| Formula | Symmetry | System | Theory | Remark | Result |
|---|---|---|---|---|---|
| YMn8Fe4 | Cm | - | DFT (r2SCAN) | - | formation enthalpy 0.03 eV atom⁻¹ |
| hexagonal FeInO3 | P63/mmc | - | hybrid DFT (HSE06) | - | calculated direct gap Eg^dir 3.10 eV; bandgap calculated with spin–orbit coupling (SOC) 3.06 eV |
| Sc3AsS2 | Immm | - | r²SCAN with the coupling to phonons | - | Sommerfeld coefficient γ (r2SCAN, SOC-corrected where applicable) 9.05 mJ/(mol K²) |
| Cd(C6H6PO2)Cl·H2O | C2/c | - | DFT (r2SCAN) | - | electronic part of the relative permittivity at the r²SCAN level 2.92 |
| Sc2Ni3 | Cmce | - | DFT (r2SCAN) | - | volume per atom 14.9 A^3/atom |
| LaAgTe2 | P21/c | - | MPB, on r²SCAN with the gap of HSE06 | - | minimum pitch between two waveguides at 1310 nm 914 nm |
| MgCO3 (magnesium carbonate) | R-3c | temperature: 300, grain: 20 | Boltzmann equation in PET-OMat, on a structure that the potential relaxed and DFT didn't | - | average lattice thermal conductivity at room temperature for a grain size of 20 nm (BTE, machine-learning potential) 7.56 W/m·K |
| PbPt2Te3 | P-3m1 | - | rev-vdW-DF2 | - | magnetic moment per atom 0.00 Bohr magnetons per atom |
| Nb2SbO6F | Imma | - | DFT (r2SCAN) | - | crystallographic density Dx 4.97 g/cm³; energy above the lowest-energy combination of other phases 180 meV atom⁻¹; cohesive energy of the solid 5.75 eV atom⁻¹ |
| IrCu | P4/nmm | - | DFT (r2SCAN) | - | calculated energy band gap 0.00 eV |
| L12 LaPd3 | Pm-3m | - | isotropic Eliashberg theory in r²SCAN | - | r2SCAN-based isotropic Migdal–Eliashberg critical temperature corrected for spin-orbit interaction where applicable 0.0 K |
| (100) Ba5Rh6O18 surface | Im-3 | - | DFT (r2SCAN) | perhaps lowered by a distortion | surface energy σ 0.82 J/m^2 |